First-principles data

| formula | symmetry | case | method | remark | result |
|---|---|---|---|---|---|
| NiCo5Fe6 | No. 164 | (10-10) surface, t_film = 3.4 Å | DFT (r2SCAN) | - | total magnetic moment per atom 2.4 μB/atom |
| Sb2AsS2 | C2/m | Ru substituting for S (3-fold site), 1 in 12 | PET-MAD-S 1.6 (machine-learned potential) | doubtful: it includes the strain energy of another functional's geometry | energy of substitution 2.9 eV |